PBEsol run on Mo7TiN12 (Cm) finished: bulk modulus = 235 GPa
r2SCAN run on Ti3C2As (R-3m) finished: bulk modulus = 203 GPa